bare Mo(110) versus amorphous Si3N4 with 4.3 NH2 and 4.3 NH per nm², initial uptake of MoO2Br2 after the inhibitor bis(dimethylamino)dimethylsilane (100 Pa; a full layer wherever it stays), precursor at 10 Pa by transition-state theory on optB88-vdW//r²SCAN+rVV10 (no better than guessing on published processes) (remark: r2SCAN+rVV10 missed its lab check on sticking probabilities; first steps on ideal surfaces, not a film's selectivity; one patch of a glass that a learned potential made; the slab has a lower form; this approach missed its lab check on selectivity; uptake on Mo(110) is rough) => log10 of the uptake rate on Mo(110) over that on Si3N4 (250 °C) 0.0, log10 of the uptake rate on Mo(110) over that on Si3N4 (400 °C) 0.0, log10 of the uptake rate on Mo(110) over that on Si3N4 (550 °C) 0.1